First-principles data

| compound | case | theory | remark | result |
|---|---|---|---|---|
| anatase (titanium(IV) oxide) | zinc replacing titanium, net spin 2 μB at charge +2 and 1 μB at charge +1 | DD-r²SCAN | the same atoms are lower as another defect; such values missed their lab check | accepting-mode phonon energy ħΩ for charge state +2, along the +2/+1 configuration coordinate 40 meV; lattice relaxation energy in charge state +1, starting from the relaxed structure of charge state +2 1.46 eV; S (q = +1, from the q = +2 geometry) 29; accepting-mode phonon energy ħΩ for charge state +1, along the +2/+1 configuration coordinate 47 meV; full width at half maximum of the emission band at 0 K for electron capture at charge +2 0.65 eV |
| 1L WS2 covered by amorphous HfO2 | O atom (bonded to 3 Hf at 2.04 to 2.23 Å; 4.4 Å from the defect's centre; 6.6 Å into the amorphous HfO2 from the interface) at an O vacancy (charge +2; 5.2 Å into the amorphous HfO2 from the interface) in a stack | HSE06 on HSE06+D3(BJ) geometries | one small model of the interface; includes a wider rearrangement of the stack | ground-state IAO charge of O -0.79 e |
| In2O3 in the amorphous state | In atom (neighbours O at 2.07, 2.08, 2.12, 2.17 and 2.21 Å; nearest metal In at 3.12 Å; 2.23 Å from the defect) at an O vacancy (charge +2; the missing O was bonded to 3 In; nearest metals In at 2.0 Å, In at 2.1 Å, In at 2.2 Å, In at 3.4 Å and In at 3.6 Å) | r²SCAN | such values missed their lab check, which had only other elements; a learned potential made the glass | ¹¹⁵In NQCC (C_Q) -147 MHz; electric field gradient asymmetry parameter 0.20 |
| Ir(CH2CHCHCH2)* → Ir* + CH2CHCHCH2* on the Ir(100) surface | - | rev-vdW-DF2 | - | length of the breaking Ir-C bond in the transition state 2.25 Å; magnitude of the imaginary vibrational wavenumber at the saddle point, slab kept rigid 123 cm-1; q_ads(TS), net Bader charge -0.24 e; ZPE correction to the forward barrier -0.08 eV |